Compound & Case & Functional & Remark & d$_{min}$(Pt–C) [Å] & Largest bond length d(Pt–C) [Å] & z − z(top heavy atom of the adsorbate-free surface) [Å] \\
\hline
amorphous Al2O3 with 7.2 F per nm² & Pt atom (bonded to 8 C) of intact adsorbed Pt(MeCp)Me3, coverage 0.90 per nm² & r2SCAN+rVV10 & one small patch, and a learned potential made the glass; the surface is metastable, as it has a lower form & 2.04 & 2.41 & 2.7 \\